Task: estimate the r²SCAN with HSE06 band edges result for a NbC/InAs(110) Schottky junction (remark: this method failed a lab check: a barrier's change between two contacts on one III–V crystal; this method failed a lab check: a barrier's change between two nitrides or other such compounds on Si or Ge).
Answer: Schottky barrier height for electrons -0.451 eV and Schottky barrier height for holes 0.700 eV

Task: estimate the r²SCAN+rVV10 with HSE06 band edges result for the Pnma TiSi(110)/Fm-3m K2S(110) interface (remark: this method failed a lab check: a barrier's change between two metals on one substrate).
Answer: Schottky barrier height for electrons 0.788 eV and Schottky barrier height for holes 2.57 eV

Task: estimate the r²SCAN+rVV10 with HSE06 band edges result for Fd-3m LaRu2(110) on Pmc21 AlGaN2(100) [wurtzite (11-20)] (remark: this method failed a lab check: a barrier's change between two metals on one substrate).
Answer: Schottky barrier height for electrons 2.09 eV and Schottky barrier height for holes 2.29 eV

Q: What does r²SCAN+rVV10 with HSE06 band edges give for the Fm-3m Au(100)/Fd-3m MgAl2O4(100) interface, fit 3 (remark: this method failed a lab check: a barrier's change between two metals on one substrate)?
A: The Schottky barrier height for electrons is 3.38 eV and the Schottky barrier height for holes is 3.89 eV.

Task: estimate the r²SCAN with HSE06 band edges result for a W/InGaAs2(001) Schottky junction (remark: this method failed a lab check: a barrier's change between two contacts on one III–V crystal; this method failed a lab check: a barrier's change between two nitrides or other such compounds on Si or Ge).
Answer: Schottky barrier height for electrons -0.0969 eV and Schottky barrier height for holes 0.616 eV

Task: estimate the r²SCAN+rVV10 with HSE06 band edges result for the Fm-3m Au(100)/Pm-3m BaSnO3(100) interface (remark: this method failed a lab check: a barrier's change between two metals on one substrate).
Answer: Schottky barrier height for electrons 0.631 eV and Schottky barrier height for holes 1.95 eV

Task: estimate the r²SCAN+rVV10 with HSE06 band edges result for P42/mnm TaO2(100) on R-3c IrF3(0001) (remark: this method failed a lab check: a barrier's change between two metals on one substrate).
Answer: Schottky barrier height for electrons 1.63 eV and Schottky barrier height for holes 1.60 eV

Task: estimate the r²SCAN+rVV10 with HSE06 band edges result for the Fm-3m Pt(111)/Fm-3m Rb2TeCl6(111) interface (remark: this method failed a lab check: a barrier's change between two metals on one substrate).
Answer: Schottky barrier height for electrons 1.03 eV and Schottky barrier height for holes 2.04 eV

Task: estimate the r²SCAN with HSE06 band edges result for a Na/InP(001) Schottky junction (remark: this method failed a lab check: a barrier's change between two contacts on one III–V crystal; this method failed a lab check: a barrier's change between two nitrides or other such compounds on Si or Ge).
Answer: Schottky barrier height for electrons 0.184 eV and Schottky barrier height for holes 1.15 eV

Q: What does r²SCAN with HSE06 band edges give for Cr3Si on ZnS(110) (remark: this method failed a lab check: a barrier's change between two contacts on one III–V crystal; this method failed a lab check: a barrier's change between two nitrides or other such compounds on Si or Ge)?
A: The Schottky barrier height for electrons is 1.55 eV and the Schottky barrier height for holes is 1.80 eV.

Q: What does r²SCAN+rVV10 with HSE06 band edges give for the P21/c MoO2(010)/P63/mmc GaS(0001) interface (remark: this method failed a lab check: a barrier's change between two metals on one substrate)?
A: The Schottky barrier height for electrons is 2.12 eV and the Schottky barrier height for holes is 0.155 eV.

Q: What does r²SCAN+rVV10 with HSE06 band edges give for the ZnO(10−10) (wurtzite structure)/Pt(111) interface?
A: The Schottky barrier height for electrons is 0.766 eV.
When Pt on ZnO is measured, the Schottky barrier for electrons is 0.72 eV ((000-1) face, chemically cleaned, air-exposed, C-V).

Task: estimate the r²SCAN with HSE06 band edges result for a V/InGaAs2(110) Schottky junction (remark: this method failed a lab check: a barrier's change between two contacts on one III–V crystal; this method failed a lab check: a barrier's change between two nitrides or other such compounds on Si or Ge).
Answer: Schottky barrier height for electrons 0.00273 eV and Schottky barrier height for holes 0.516 eV

Q: What does r²SCAN+rVV10 with HSE06 band edges give for the Pm-3n Nb3Sn(100)/I41/amd TiO2(112) interface (remark: this method failed a lab check: a barrier's change between two metals on one substrate)?
A: The Schottky barrier height for electrons is 0.181 eV and the Schottky barrier height for holes is 3.41 eV.

Q: What does r²SCAN+rVV10 with HSE06 band edges give for Fm-3m Au(111) on P63/mmc LiNbO2(0001) (remark: this method failed a lab check: a barrier's change between two metals on one substrate)?
A: The Schottky barrier height for electrons is 2.18 eV and the Schottky barrier height for holes is 0.183 eV.

Q: What does r²SCAN+rVV10 with HSE06 band edges give for the I41/amd Sn(110)/Fm-3m Na2S(111) interface (remark: this method failed a lab check: a barrier's change between two metals on one substrate)?
A: The Schottky barrier height for electrons is 1.28 eV and the Schottky barrier height for holes is 2.30 eV.